Simulation summary

Within DFT-r2SCAN, substitutional Sn on the Al site (Sn$_{Al}$) in a sheet of aluminum chloride (1 of 8 replaced) is found to have an electron affinity of 5.44 eV.